{"formula": "Co4CuIn", "sg": "F-43m", "xc": "HSE06", "calculated band gap [eV]": 0.0}
{"formula": "TiP₂O₆F₂", "sg": "P3̄", "xc": "rSCAN", "calculated band gap [eV]": 3.4}
{"formula": "ZnRhTe", "sg": "F4̄3m", "case": "same cell size and shape as MnRhTe", "xc": "PBEsol+SOC", "calculated band gap [eV]": 0.0}
{"formula": "Ca2MnWO6", "sg": "P21/c", "xc": "HSE06", "calculated band gap [eV]": 2.1}
{"formula": "Hf₂PtSe₃Te₃", "sg": "Cm", "case": "+0.8% uniaxial deformation along [100]", "xc": "HSE06+D3", "calculated band gap [eV]": 0.8}
{"formula": "HfSnO₄", "sg": "P4̄m2", "case": "12 GPa", "xc": "GW (G0W0 from PBE)", "calculated band gap [eV]": 3.5}
{"formula": "Mg₂Ge₂Se₃Te₃", "sg": "Cm", "case": "+2% (001) biaxial strain, out-of-plane dimension fixed", "xc": "rev-vdW-DF2", "calculated band gap [eV]": 0.0}
{"formula": "CaRhO₆Br", "sg": "P312", "xc": "r2SCAN", "calculated band gap [eV]": 0.9}
{"formula": "Ni₃Ge₄", "sg": "R3̄m", "xc": "PBEsol", "calculated band gap [eV]": 0.0}
{"formula": "Rb₂KAu₃Bi₂", "sg": "R3̄m", "xc": "HSE06", "calculated band gap [eV]": 1.5}
{"formula": "Ba₃LiMg₄", "sg": "P4/mmm", "xc": "HSE12s", "calculated band gap [eV]": 0.0}
{"formula": "B-type yttrium(III) oxide", "case": "5 GPa", "xc": "HSE06", "calculated band gap [eV]": 5.7, "experiment": "Y2O3 (cubic, Ia-3) at ambient pressure: band gap = 5.6 eV"}